Simulation summary

Q: What does PBEsol on HSE06 geometries give for Co replacing In (Co_{In}) in bixbyite In2O3 (Ia-3, no. 206) (charge +1, spin 1/2, on the In site with 6 O at a mean 2.18 Å, about S6 symmetry, nucleus: In with 6 O at 2.12 to 2.27 Å, 3.3 Å from the atom with the most spin, mean of 6 alike) (remark: the isotropic part lacks core polarization)?
A: The isotropic part of the ¹¹⁵In hyperfine interaction is -7.88 MHz and the ¹¹⁵In dipolar hyperfine coupling T (A∥ = A_iso + 2T) is 1.84 MHz.